H/Si(110) (H-capped everywhere but the reacting site), band of the Si-H stretch of SiH bonded to three Si (one mode per cell) at the reacting site after the step SiH3* → SiH* + H2(g) (at two bonded surface atoms (Si-SiH3 and Si-H)), cell area 1.3 nm² by rev-vdW-DF2 (remark: the product may have lower forms) → average length of the stretching bonds 1.505 Å
α-cristobalite SiO2(101) with 4.9 NH2 per nm², band of the symmetric N-H stretch of hydrogen-bonded NH2 bonded to Si (one mode per cell) at the reacting site after the step N-H* + Hf(NEtMe)4 → N-Hf(NEtMe)3* + HNEtMe, 1.6 nm² cell by rev-vdW-DF2 (remark: one of several forms of this termination; the product may have lower forms) → average length of the stretching bonds 1.024 Å